Simulation summary

Formula; Symmetry; Case; Functional; Remark; Result
clean Ru(0001) surface; -; "reaction Ru(chd)(CO)3 → Ru(chd)(CO)2* + CO* (Ru(chd)(CO)3 = tricarbonyl(1,3-cyclohexadiene)ruthenium) at a full inhibitor layer of acetic acid (bound by AcOH → C2H3O2* + ½ H2; 7.6 per nm²), in-plane cell area 1.57 nm², pressure of the gas 10 Pa"; transition-state theory on optB88-vdW//r2SCAN+rVV10; "not checked against measurements; a surface atom is drawn up, over an unknown barrier; from a constrained structure, not a true saddle; the inhibitors move aside, over an unknown barrier; the top may be a constrained point on the way into the layer; with estimated vibrations"; log10 of the rate constant from the adsorbed state in s⁻¹ at 250 °C -26.1
reaction [TaO(OH)4(H2O)]⁻ + Cl⁻ + H⁺ ⇌ [TaOCl(OH)3(H2O)]⁻ + H2O in aqueous solution; -; -; DLPNO-CCSD(T)/CBS//B3LYP-D4 plus ωB97M-V/SMD solvation with no outer waters and a literature proton hydration energy; not checked against measurements, and ωB97M-V/SMD's mean absolute error on binding constants is 8.1 log units; log Keq at 25 °C 12.0
CHBr2 + F⁻ channel of DEA to gaseous CHFBr2; -; -; CCSD(T)//ωB97X-D3(BJ); not checked against measurements; thermodynamic threshold (T = 0 K) 1.22 eV
biaxially strained (+3.0%) clean Si(001)-(2×1); -; reaction AsH3(g) → AsH2* + H* (dissociative adsorption) at the two atoms of one dimer (bare Si and bare Si), periodic surface cell, 2.51 nm²; RPBE//r2SCAN+rVV10; not checked against measurements; "pre-reaction adsorption energy, negative when bound -0.46 eV; reaction energy relative to the separated reactants -1.97 eV"
(100) 180° domain wall in tetragonal BaTiO3; -; ε11 = ε22 = -2.5%, P ∥ x3; HSE06 on r2SCAN+rVV10 geometries; "not checked against measurements; may not be converged with the cell's length"; DW migration barrier (whole wall, one step) 163.2 mJ/m²
TiF2; Fm-3m; -; r2SCAN+rVV10//rev-vdW-DF2; "not checked against measurements; open d shells are described poorly without a U"; "ΔGf(200 °C) from Ti(s) and F2(g, 1 bar), harmonic approximation -2.986 eV atom⁻¹; ΔGf(300 °C) from Ti(s) and F2(g, 1 bar), harmonic approximation -2.930 eV atom⁻¹; ΔGf(400 °C) from Ti(s) and F2(g, 1 bar), harmonic approximation -2.874 eV atom⁻¹"
gallium nitride; -; gallium–nitrogen divacancy (VGa–VN), charge +2, spin 1, about Cs symmetry, nucleus: Ga with 4 N at 1.93 to 1.95 Å, 1.93 Å from the atom with the most spin, mean of 2 alike; HSE; -; "⁶⁹Ga quadrupole coupling constant 12.0 MHz; asymmetry parameter η 0.08; atomic spin population (Voronoi partitioning) -0.006 electrons; s-orbital spin population in the atom's PAW sphere -0.006 electrons; p-projected spin magnetization within the atom's PAW sphere -0.011 electrons; d-orbital spin population in the atom's PAW sphere 0.008 electrons"
single gas-phase pair of neutral Rb and Tc atoms; -; most stable electronic state found, E = 0 for the dissociated atoms; scalar-relativistic CCSD(T); not checked against measurements; "interaction energy ΔE_int at 1 Å 196.4 eV; interaction energy ΔE_int at 1.1 Å 126.0 eV; interaction energy ΔE_int at 1.2 Å 81.65 eV; interaction energy ΔE_int at 1.3 Å 53.77 eV; interaction energy ΔE_int at 1.4 Å 35.80 eV; interaction energy ΔE_int at 1.5 Å 23.70 eV"
amorphous mixed oxide of indium, gallium and zinc in the atomic proportions 4:2:3; -; Zn atom (bonded to 4 O at 1.91 to 2.06 Å), sample 3, generated by quenching, no defect introduced; r²SCAN; "such values missed their lab check; a learned potential made the glass"; "⁶⁷Zn C_Q -17.5 MHz; electric field gradient asymmetry parameter 0.57"
C54 titanium disilicide; Fddd, no. 70; diffusion of the As_Si-Vac_Si complex, path: the lowest for long-range travel along one line; GGA-PBEsol; "a rival form or path lies close; not checked against measurements"; "lowest eigenvalue of the saddle-point elastic dipole tensor relative to the orientation-averaged ground state (positive for lattice expansion) 1.5 eV; ΔP2 (ΔP1 ≤ ΔP2 ≤ ΔP3), principal values of the saddle-point elastic dipole minus the orientation-averaged ground-state dipole, positive = expansive 3.9 eV; maximum eigenvalue of the elastic dipole difference P_saddle − ⟨Pgs⟩, with ⟨ ⟩ the average over orientations (positive = expansive) 4.8 eV"
hydroxyl-covered monoclinic ZrO2(-111) with a bridging OH density of 4.5 × 10¹⁴ cm⁻²; -; "O atom (in HO2; bonded to H and O, and to Zr of the surface; donating an H bond to O) of reacted H2O2 (split into HO2 (on Zr) and H (on O)), at a coverage of 0.75/nm²"; r2SCAN ΔSCF on r2SCAN+rVV10 geometries; "not checked against measurements; other products may be lower; less sure, as electrons probably drifted into a level that the hole pulls down"; "O 1s CLS vs. gaseous H2O2 (O site bonded to H and O) -2.87 eV; final-state (screening) part of the O 1s shift (relative to O bonded to H and O in gaseous H2O2) -3.10 eV"
fluorosilicate glass (SiOF) with 7% F (modelled as Si36F8O68); -; reaction Si-F + H2O → Si-OH + HF of one molecule with one Si-F bond, at one 1.58 Å bond picked for a low transition state, with the attacked Si bonded to 1 F and 3 O, and the leaving F to 1 Si; r2SCAN on r2SCAN+rVV10 geometries; "not checked against measurements; the glass is a bond-switching model"; E(pre-reaction complex) − E(empty glass) − E(free molecule) 0.44 eV